Computed values

When TaBa2O4 (No. 139) is calculated with DFT-PBEsol, the elastic constant C33 is 214.9 GPa, the elastic constant C44 is 39.31 GPa, the Poisson's ratio (Hill average) is 0.304, the longitudinal speed of sound in a polycrystal is 5.120 km/s, the transverse speed of sound in a polycrystal is 2.719 km/s and the elastic Debye temperature is 361.6 K.
When RhIrBaC2 (No. 119) is calculated with DFT-PBEsol, the elastic constant C33 is 182.7 GPa, the elastic constant C44 is 25.60 GPa, the Drude plasma energy (mean over directions) is 3.171 eV, the Drude plasma energy (in the basal plane) is 3.205 eV, the Drude plasma energy (along c) is 3.103 eV and the resistivity times mean free path, ρλ (mean over directions) is 28.13 10⁻¹⁶ Ω m².
When Sn3CuBa (No. 107) is calculated with DFT-PBEsol, the elastic constant C33 is 90.39 GPa, the elastic constant C44 is 31.78 GPa, the Poisson's ratio (Hill average) is 0.300, the longitudinal speed of sound in a polycrystal is 3.550 km/s, the transverse speed of sound in a polycrystal is 1.897 km/s and the elastic Debye temperature is 213.1 K.
When Pt2NiBa2 (No. 164) is calculated with DFT-PBEsol, the elastic constant C33 is 26.62 GPa, the elastic constant C44 is 1.94 GPa, the highest zone-centre vibration of the computed cell is 223.2 cm⁻¹, the energy of mixing from Ba2Ni3 and Ba2Pt3 in the P-3m1 structure is -36.35 meV/atom and the Poisson's ratio (Hill average) is 0.293.